DFT results

Crystal	Symmetry	System	Theory	Remark	Result
tetragonal SrAgO2	P4/mmm, no. 123	-0.8% uniaxial strain along [001]	SevenNet-l3i5 (machine-learned potential)	-	strain energy 0.373 meV per atom; uniaxial stress σ (positive in tension) -0.970 GPa
β-NbNO	-	+1% biaxial strain in the (010) plane	GGA-PBEsol	-	strain energy 3.020 meV per atom; direction-averaged in-plane stress σ_ip (positive for tension) 4.540 GPa
tetragonal GaAlP2	P-4m2, no. 115	+3% uniaxial strain along [100], other dimensions held	PBEsol+D3(BJ)	-	strain energy 8.806 meV per atom; uniaxial stress σ (positive in tension) 4.662 GPa
tetragonal MgTa2O6	P42/mnm, no. 136	-0.8% uniaxial strain along [110]	rMS-RPBEl	-	strain energy 0.910 meV per atom; uniaxial stress σ (positive in tension) -2.774 GPa
trigonal CoNiCuAl2	P3m1, no. 156	+3% shear strain between [0001] and [1-100]	PET-OMat-S (machine-learned potential)	-	strain energy 1.658 meV per atom; shear stress σ_s 1.339 GPa
FePdCu2	P4mm	+2% uniaxial strain along [100], other dimensions held	MACE-MPA-0 (machine-learned potential)	-	strain energy 3.514 meV per atom; uniaxial stress σ (positive in tension) 4.195 GPa
triclinic Mo3WO12	P1, no. 1	+3% biaxial strain in the (001) plane, other dimensions held	r2SCAN+SOC	-	strain energy 6.562 meV per atom; direction-averaged in-plane stress σ_ip (positive for tension) 2.437 GPa
TaNbGe	Fmmm	-2% uniaxial strain along [001]	SevenNet-0 (machine-learned potential)	-	strain energy 2.231 meV per atom; uniaxial stress σ (positive in tension) -2.147 GPa
BaPb3S4	Cmmm	+1.6% uniaxial strain along [010], other dimensions held	GGA-PBEsol	-	strain energy 2.758 meV per atom; uniaxial stress σ (positive in tension) 1.962 GPa
rhombohedral InAlN2	R3m, no. 160	+1.5% biaxial strain in the (10-10) plane	r²SCAN	-	strain energy 5.785 meV per atom; direction-averaged in-plane stress σ_ip (positive for tension) 4.827 GPa
rhombohedral In3Al2PSb4	R3m, no. 160	+3% biaxial strain in the (0001) plane, other dimensions held	r²SCAN	-	strain energy 20.15 meV per atom; direction-averaged in-plane stress σ_ip (positive for tension) 3.252 GPa
orthorhombic MgZnTe2	Pmc21, no. 26	+1.2% biaxial strain in the (100) plane	CHGNet 0.3.0 (machine-learned potential)	-	strain energy 1.326 meV per atom; direction-averaged in-plane stress σ_ip (positive for tension) 0.540 GPa
AlB2N3	P3m1	+1% biaxial strain in the (11-20) plane	r²SCAN	-	strain energy 3.065 meV per atom; direction-averaged in-plane stress σ_ip (positive for tension) 6.945 GPa
tetragonal LuMgNO	P4/mmm, no. 123	+2% biaxial strain in the (110) plane	rSCAN	-	strain energy 10.58 meV per atom; direction-averaged in-plane stress σ_ip (positive for tension) 7.057 GPa
monoclinic Y4Te3S4	C2/m, no. 12	+1.2% shear strain between [100] and [010]	LDA	-	strain energy 0.340 meV per atom; shear stress σ_s 0.351 GPa
trigonal InAl5AsSb5	P3m1, no. 156	-1.5% biaxial strain in the (11-20) plane	TM	-	strain energy 4.498 meV per atom; direction-averaged in-plane stress σ_ip (positive for tension) -1.675 GPa
Sc3ZrCu2	P4/mmm	+1.2% biaxial strain in the (001) plane	PET-OMat-S (machine-learned potential)	-	strain energy 1.661 meV per atom; direction-averaged in-plane stress σ_ip (positive for tension) 1.136 GPa
trigonal Cd3Hg2Zn3S8	P3m1, no. 156	-3% biaxial strain in the (0001) plane, other dimensions held	PET-MAD-S 1.6+D3(BJ) (machine-learned potential)	-	strain energy 18.78 meV per atom; direction-averaged in-plane stress σ_ip (positive for tension) -4.647 GPa
Al3B2P3As2	R3m	-0.75% biaxial strain in the (0001) plane	MACE-MPA-0 (machine-learned potential)	-	strain energy 1.277 meV per atom; direction-averaged in-plane stress σ_ip (positive for tension) -1.504 GPa
sphalerite ZnSe	-	+5.4% shear strain between [110] and [001]	PET-OMat-S (machine-learned potential)	-	strain energy 8.213 meV per atom; shear stress σ_s 2.044 GPa
orthorhombic Al3GaP2As2	Amm2, no. 38	+1.6% uniaxial strain along [100], other dimensions held	r2SCAN+D3(BJ)	-	strain energy 2.674 meV per atom; uniaxial stress σ (positive in tension) 2.474 GPa
trigonal BaLuO6I	P312, no. 149	+3% biaxial strain in the (0001) plane, other dimensions held	GGA-PBEsol	doubtful: two programs disagree under PBEsol	strain energy 22.64 meV per atom
Na	Im-3m	-2.25% biaxial strain in the (111) plane	r2SCAN+D3(BJ)-ATM	doubtful: the k-mesh, or the interpolation on it, may be too coarse	strain energy 1.697 meV per atom
AlBN2	Pmn21	-1.5% biaxial strain in the (001) plane, other dimensions held	GGA-PBEsol	-	strain energy 8.345 meV per atom; direction-averaged in-plane stress σ_ip (positive for tension) -11.19 GPa
orthorhombic MgCd3Te4	Pmm2, no. 25	+1.2% shear strain between [001] and [010]	PET-OMat-S (machine-learned potential)	-	strain energy 0.273 meV per atom; shear stress σ_s 0.208 GPa
hexagonal FeGe	P6/mmm	+3% biaxial strain in the (10-10) plane, other dimensions held	MACE-MPA-0 (machine-learned potential)	-	strain energy 21.21 meV per atom; direction-averaged in-plane stress σ_ip (positive for tension) 7.171 GPa
rhombohedral AgInSe2	R-3m, no. 166	+1.5% uniaxial strain along [1-100]	r2SCAN-L	-	strain energy -1.772 meV per atom; uniaxial stress σ (positive in tension) 0.233 GPa
trigonal Sn2GeSi5	P3m1, no. 156	-0.8% biaxial strain in the (0001) plane	GGA-PBEsol	-	strain energy 1.603 meV per atom; direction-averaged in-plane stress σ_ip (positive for tension) -1.314 GPa
Cu2O	Pn-3m	+3% uniaxial strain along [110], other dimensions held	PET-OMat-S (machine-learned potential)	-	strain energy 3.908 meV per atom; uniaxial stress σ (positive in tension) 3.364 GPa
RbTcF6	Fm-3m	+1% biaxial strain in the (110) plane	BEEF-vdW	-	strain energy 0.039 meV per atom; direction-averaged in-plane stress σ_ip (positive for tension) 0.168 GPa
1T-PdSe2	P-3m1, no. 164	+2.25% shear strain between [0001] and [1-100]	PET-OMat-S (machine-learned potential)	-	strain energy 0.245 meV per atom; shear stress σ_s 0.271 GPa
ε-In2S3	-	+1% biaxial strain in the (10-10) plane	r2SCAN+D4	-	strain energy 1.568 meV per atom; direction-averaged in-plane stress σ_ip (positive for tension) 1.190 GPa